Computed values

r2SCAN+rVV10 predicts that monoclinic InSeF (C2/m) has a magnetic moment of 0.00 Bohr magnetons per atom. r2SCAN+rVV10 predicts that CaMgSnS4 (P2/m) has a magnetic moment of 0.00 Bohr magnetons per atom. r²SCAN predicts that Na5InO4 (Pmmn) has a magnetic moment of 0.00 Bohr magnetons per atom. GGA-PBEsol predicts that A15 Ta3Sn has a magnetic moment of 0.00 Bohr magnetons per atom. r²SCAN predicts that La3PrSi4O5N6 (P213) (remark: 4f moments left out) has a magnetic moment of 0.00 Bohr magnetons per atom. r²SCAN gives monoclinic Li5AgO4 (C2/m) a magnetic moment of 0.00 Bohr magnetons per atom. r2SCAN+rVV10 gives tetragonal Ta3Ir4Al2Sb3 (P-42m) a magnetic moment of 0.00 Bohr magnetons per atom. r²SCAN predicts that cubic Ru8GeSi7 (Pm-3m) has a magnetic moment of 0.00 Bohr magnetons per atom. r2SCAN+rVV10 gives orthorhombic Ba2HfSe4 (Cmce) a magnetic moment of 0.00 Bohr magnetons per atom. r²SCAN gives Y4GaTe3 (Cmcm) a magnetic moment of 0.00 Bohr magnetons per atom. r²SCAN gives tetragonal CsRh4ZnGaAs2 (P4/mmm) a magnetic moment of 0.00 Bohr magnetons per atom. r²SCAN gives monoclinic ZrTe2O8 (P2/c) a magnetic moment of 0.00 Bohr magnetons per atom. r2SCAN+U predicts that monazite-type CePO4 (remark: the magnetic order is undecided) has a magnetic moment of 0.17 Bohr magnetons per atom. OFR2 gives tetragonal TiAl2 (I4_1/amd) a magnetic moment of 0.00 Bohr magnetons per atom. r²SCAN gives ScHfSn (P4/nmm) a magnetic moment of 0.00 Bohr magnetons per atom. r2SCAN+rVV10 gives CaY7Si8Te24 (R3) (remark: the magnetic order is undecided) a magnetic moment of 0.03 Bohr magnetons per atom.